- amorphous SiO2 with a methylated surface, used as a model of SiOCH, having 2.8 Si-CH3 and 1.4 OH per square nanometer, reaction O-H* + Ru(EtCp)2 → O-Ru(EtCp)* + EtCpH (Ru(EtCp)2 = bis(ethylcyclopentadienyl)ruthenium) at a full inhibitor layer of butyl(dimethylamino)dimethylsilane (bound by SiMe2(nBu)(NMe2) + H* → SiC6H15* + C2H7N; 0.7 per nm²), at a gas pressure of 10 Pa, in a 1.45 nm² simulation cell: transition-state theory on rev-vdW-DF2//r²SCAN+rVV10 (remark: not checked against measurements; one patch of a glass that a learned potential made; the slab may have a lower form; with estimated vibrations) Arrhenius activation energy for reaction from the adsorbed state (250 °C) 2.54 eV, log10(k/s⁻¹) from the adsorbed state at 250 °C -11.3, log10(k_rev/s⁻¹) at 250 °C 6.7, Arrhenius activation energy for desorption of the gaseous product at 250 °C 1.47 eV, log10(k_des/s⁻¹) of the gaseous product at 250 °C 5.1, log10 of the reactive sticking probability at 250 °C -26.1